Simulation summary

wurtzite AlN [P63mc], Pd on Al's site, charge -1, spin 1, about Cs symmetry, nucleus: Al with 4 N at 1.89 to 1.91 Å, 4.94 Å from the atom with the most spin by HSE06 (remark: the isotropic part lacks core polarization) → isotropic component of the aluminum-27 hyperfine interaction 5.17 MHz, ²⁷Al anisotropic hyperfine constant b (A∥ = a + 2b) 0.67 MHz